Computed values

## 3R β-CuCNS, Ni dopant on a Cu site, 1/8 substitution
PET-OMat-S (machine-learned potential) results
substitution energy: 0.6 eV

## monoclinic YPd6Cu6 (C2/m), In dopant on a Pd site (site 3 of 3), 1/12 substitution
GGA-PBEsol results
substitution energy: -0.2 eV

## hexagonal Zr5Pb3S (P6_3/mcm), P dopant on a S site, 1/4 substitution
r²SCAN results
substitution energy: 0.5 eV

## fcc ruthenium monohydride, Ti dopant on a Ru site, 1/16 substitution
HSE results
substitution energy: -2.7 eV

## In3NP2 (Cm), As substituting for N (site 2 of 2), 1 in 6
r²SCAN results
substitution energy: -1.0 eV

## Sn2Si5Ge7 (P1), P substituting for Ge (site 2 of 7), 1 in 14
HSE results
remark: doubtful
substitution energy: 0.5 eV

## tetragonal Pb6CdTe7 (I4/mmm), In dopant on a Pb site (site 2 of 3), 1/12 substitution
r²SCAN results
substitution energy: 0.5 eV

## monoclinic Hf6PdCu (C2/m), Ag dopant on a Cu site, 1/4 substitution
r2SCAN+rVV10 results
substitution energy: 0.2 eV

## rhombohedral Ni3In2Se2 (R-3m), S dopant on a Se site, 1/8 substitution
HSE results
substitution energy: -0.4 eV

## hexagonal SrPt3Si2 (P6/mmm), Sn dopant on a Si site, 1/12 substitution
HSE results
substitution energy: 0.6 eV

## monoclinic ZnInGeAs3 (Cm), Cu dopant on a Zn site, 1/6 substitution
r²SCAN results
substitution energy: 1.0 eV

## rhombohedral Mo2CoNiSi2 (R3m), Sn dopant on a Si site (4-fold site), 1/8 substitution
r²SCAN results
substitution energy: 0.8 eV